According to MACE-MPA-0 (machine-learned potential), NaCdAs (space group No. 216) (remark: without LO-TO splitting) has a highest-frequency Γ mode without LO–TO splitting of 190 cm^-1. According to PET-OMAD-S (machine-learned potential), RbIO3 (space group No. 160) (remark: without LO-TO splitting) has a highest-frequency Γ mode without LO–TO splitting of 657 cm^-1. At the r2SCAN level, TaGeP (space group P4/nmm) (remark: without LO-TO splitting) shows a highest-frequency Γ mode without LO–TO splitting of 360 cm^-1. At the PBEsol level, RbNa5P2 (space group No. 156) (remark: without LO-TO splitting) shows a highest-frequency Γ mode without LO–TO splitting of 239 cm^-1. According to PBEsol, Na3HF2 (space group No. 164) (remark: without LO-TO splitting) has a highest-frequency Γ mode without LO–TO splitting of 871 cm^-1. According to MACE-MPA-0 (machine-learned potential), In3AlAs3Sb (space group No. 160) (remark: without LO-TO splitting) has a highest-frequency Γ mode without LO–TO splitting of 285 cm^-1. At the HSE06 level, InSnSb (space group P3m1) (on the lattice of AuSnSb) (remark: without LO-TO splitting) shows a highest-frequency Γ mode without LO–TO splitting of 147 cm^-1. At the PBEsol level, GaAlB3N5 (space group No. 160) (remark: without LO-TO splitting) shows a highest-frequency Γ mode without LO–TO splitting of 1216 cm^-1. According to r2SCAN, rhombohedral BiAlO3 (space group R3c) (+4.5% shear strain between [1-100] and [11-20]) (remark: without LO-TO splitting) has a highest-frequency Γ mode without LO–TO splitting of 743 cm^-1. At the PET-OMat-S+D3(BJ) (machine-learned potential) level, HfSSe (space group No. 156) (-1.6% equibiaxial strain in (0001)) (remark: without LO-TO splitting) shows a highest-frequency Γ mode without LO–TO splitting of 332 cm^-1. According to HSE06, BaTiAs2 (space group No. 194) (+1.2% equibiaxial strain in (0001)) (remark: without LO-TO splitting) has a highest-frequency Γ mode without LO–TO splitting of 264 cm^-1. According to PBEsol, NaZnAsO4 (space group No. 82) (uniaxial ε_[100] = +2%, ε⊥ = 0) (remark: without LO-TO splitting) has a highest-frequency Γ mode without LO–TO splitting of 805 cm^-1. At the PBEsol level, HfTaZn2 (space group No. 123) (remark: without LO-TO splitting) shows a highest-frequency Γ mode without LO–TO splitting of 213 cm^-1. At the r2SCAN level, B7NP6 (space group I-4m2) (-1.2% uniaxial strain along [001]) (remark: without LO-TO splitting) shows a highest-frequency Γ mode without LO–TO splitting of 885 cm^-1. At the PBEsol level, YNbSe4 (space group No. 15) (remark: without LO-TO splitting) shows a highest-frequency Γ mode without LO–TO splitting of 276 cm^-1. According to rev-vdW-DF2, Pt2S2SeTe (space group No. 156) (remark: without LO-TO splitting) has a highest-frequency Γ mode without LO–TO splitting of 311 cm^-1.